Calculated properties

According to LAK on r2SCAN geometries, an O atom (bonded to 2 In and 2 Zn; 2.78 Å from the defect) at interstitial H (charge +1; as a hydroxyl; nearest metals Ga at 2.4 Å, Zn at 2.5 Å, Zn at 2.7 Å, Zn at 2.8 Å and Ga at 2.9 Å) in InGaZnO4 in the amorphous state (remark: such values missed their lab check; a learned potential made the glass; includes a lasting rearrangement of the glass) has a ¹⁷O quadrupolar coupling constant C_Q of 2.88 MHz. According to LAK on r2SCAN geometries, an O atom (bonded to 1 In and 3 Zn; 3.79 Å from the defect) at interstitial H (charge -1; as H on metal; nearest metals Ga at 1.5 Å, Ga at 2.3 Å, Zn at 2.5 Å, Zn at 3.0 Å and Ga at 3.1 Å) in a-In–Ga–Zn–O with cation ratio In:Ga:Zn = 1:1:4 (remark: such values missed their lab check; a learned potential made the glass; usually not the lowest form at this charge) has a ¹⁷O quadrupolar coupling constant C_Q of 1.75 MHz. According to r2SCAN meta-GGA, an O atom (bonded to 1 In, 1 Ga and 2 Zn; 3.01 Å from the defect) at an O vacancy holding one H (charge -1; as H on metal; the missing O was bonded to 2 In and 2 Zn; nearest metals In at 1.3 Å, In at 1.7 Å, In at 2.8 Å, Zn at 3.8 Å and Ga at 3.8 Å) in a-In–Ga–Zn–O with cation ratio In:Ga:Zn = 3:1:2 (remark: such values missed their lab check; a learned potential made the glass; metals trap two of the electrons, and in HSE06 such forms are almost never as stable as charge +1) has a ¹⁷O quadrupolar coupling constant C_Q of -2.72 MHz and an EFG tensor asymmetry of 0.45. At the LAK on r2SCAN geometries level, an O atom (bonded to 1 In, 1 Ga and 1 Zn; 3.58 Å from the defect) at interstitial H (charge -1; as H on metal; nearest metals Ga at 1.6 Å, Ga at 2.1 Å, Zn at 2.9 Å, Ga at 3.2 Å and Ga at 3.2 Å) in amorphous In-Ga-Zn oxide (In:Ga:Zn = 2:1:2) (remark: such values missed their lab check; a learned potential made the glass; usually not the lowest form at this charge) shows a ¹⁷O quadrupolar coupling constant C_Q of 4.29 MHz.